Computed values

Crystal, Space group, System, lab value, Theory, Remark, Result
CoCuNi2, "Pmm2, #25", "(110) surface plane, film 4.0 angstroms in thickness", -, PBEsol, -, γ_surf 2.11 J/m2
ilmenite-type MgO3Sn, "R-3, #148", "(0001) surface plane, film 9.4 angstroms in thickness", -, revPBE+D3(BJ), -, electron affinity χ 3.16 eV
4H hexagonal Ag, -, "(10-10) surface plane, film 10.2 angstroms in thickness", Ag (Fm-3m): mean surface energy 1.13 J/m² (solid-vapor), EAM (force field), -, γ_surf 0.66 J/m2
CrB-type BMo, -, "(001) surface plane, film 7.7 angstroms in thickness", -, PW91, -, electronic density of states near the Fermi level (within about 0.2 eV) 0.671 states/eV per atom
CdMg3O6Zn2, "P3m1, #156", -, -, HSE06+D3(BJ), -, calculated maximum bandgap in the neighbourhood of the Fermi energy 2.470 eV; calculated ε(lowest unoccupied) − ε(highest occupied) 2.470 eV
N3TaW2, "P-6m2, #187", "neutral interstitial nitrogen, 24-atom supercell", -, r2SCAN, -, electronic density of states near the Fermi level (within about 0.4 eV) 0.360 states/eV per atom
CrN2Ti, "P4/mmm, #123", -, -, PBE, -, cell parameter a 2.976 Å; c-axis lattice parameter 4.179 Å; volumetric mass density 5.737 g/cm³; average nearest-neighbor distance 2.089 Å; minimum nearest-neighbour distance 2.089 Å
alpha-Sn, "Fd-3m, #227", "(001) surface plane, 11.4 Å layer with hydrogen surface passivation", -, PBE, -, surface energy referenced to the bulk and molecular H2 0.665 J/m2
Si2TiZr, "Pmn2_1, #31", "neutral vacant silicon site (next to 2 Si, 4 Ti and 3 Zr), 32-atom supercell, referenced to the pure elements", -, PBE, doubtful: it includes the strain energy of another functional's geometry, E_form 2.70 eV
CoPd, "R-3m, #166", "(10-10) surface plane, film 6.2 angstroms in thickness", -, r2SCAN+rVV10, -, net magnetic moment μ 1.17 Bohr magnetons per atom
HfO16Ti6Zr, "P1, #1", -, -, MACE-MPA-0+D3(BJ) (machine-learned potential), -, formation energy from the elements -3.31 eV per atom
N4O3Si3Y2 melilite, -, "(100) surface plane, film 7.6 angstroms in thickness", -, WC, -, γ_surf 2.67 J/m2
Ca2LiMg, "Fm-3m, #225", "(110) surface plane, film 11.2 angstroms in thickness", -, PBE, -, γ_surf 0.50 J/m2
Sn3Ge5, P-43m, -, -, PBEsol, -, electronic density of states near the Fermi level (within about 0.4 eV) 0.079 states/eV per atom; mixing energy relative to Ge and Sn in the Fd-3m structure 36.58 meV/atom
Au2CuSn, "P4mm, #99", -, -, r2SCAN, doubtful: it includes the strain energy of another functional's geometry, formation energy from the elements 0.01 eV per atom
BiSbSeTe2, C2/m, -, -, PBE+D3, doubtful: the gap is so narrow that the bands may be crossed or inverted, calculated minimum direct energy gap 0.031 eV
AsFe2Li2P, "P4mm, #99", "neutral interstitial iron, 24-atom supercell", -, PBEsol, -, largest displacement magnitude among host-lattice atoms 2.115 Å
Li3AuS2, Ibam, "(010) surface, 11.2 Å film", -, PBEsol, -, IP 4.17 eV
NaNCO, R3m, "(11-20) surface, 5.2 Å film", -, r2SCAN+rVV10, -, calculated band gap 4.99 eV
ScAlN2, -, "(11-20) film, about 8 Å thick ({110} on the underlying cubic axes), with Ga for the outermost Al", -, PBE, -, IP 3.72 eV
Mg2S3SeZn2, "P3m1, #156", "neutral vacant sulfur site (next to 1 Mg and 3 Zn), 32-atom supercell", -, HSE06@PBE, -, calculated maximum bandgap in the neighbourhood of the Fermi energy 2.727 eV; calculated ε(lowest unoccupied) − ε(highest occupied) 2.727 eV
Ni2SSe, "P4mm, #99", "ultrathin sheet, 3 layers thick", -, rev-vdW-DF2, doubtful, workfunction 4.76 eV
HfZrW4, F-43m, "neutral W vacancy, 24-atom cell, from the pure elements", -, PBE, -, E_form 4.07 eV
CdF2, -, "neutral Cd vacancy in a sheet, 36-atom cell", -, PBE, -, vertical height h between the lowest and highest atoms 2.100 Å; average outward movement of the atoms coordinating the defect site 0.302 Å; largest displacement magnitude among host-lattice atoms 0.316 Å
CdGa4MgO8, "F-43m, #216", -, -, SevenNet-l3i5 (machine-learned potential), -, formation energy from the elements -1.87 eV per atom
Al3EuGa, "I4mm, #107", -, -, PBE, -, electronic density of states near the Fermi level (within about 0.4 eV) 0.738 states/eV per atom; spin polarization near EF 52.24 %; largest single-site spin moment (m_max) 6.546 μ_B; EuGa4–EuAl4 mixing energy (I4/mmm endmembers as reference) -34.96 meV/atom
β-N4Sn3, -, "gallium on the tin site, 1-in-12 replacement", -, PW91, doubtful, net spin magnetic moment per cell 0.194 μ_B; largest single-site spin moment (m_max) 0.216 μ_B
Ruddlesden-Popper Ba2O4Sn, -, "(001) surface plane, film 19.8 angstroms in thickness", -, RPBE, -, IP 3.05 eV
BIn2PSb2, "P3m1, #156", "(11-20) surface plane, film 4.2 angstroms in thickness", -, PBE, -, electron affinity χ 3.90 eV
Na6CdCl8, Fm-3m, "neutral Na interstitial, 30-atom cell", -, vdW-DF, doubtful, net spin magnetic moment per cell 0.110 μ_B; largest single-site spin moment (m_max) 0.062 μ_B
CdGa2PdSr, "Cmme, #67", -, -, PBEsol, -, electronic density of states near the Fermi level (within about 0.4 eV) 0.510 states/eV per atom
GeNiPdSi, -, "(100) thin film, thickness ≈ 8 Å, indices referred to the ordered cell, Zr substituted for the outermost Ge", -, optB88-vdW, -, workfunction 4.05 eV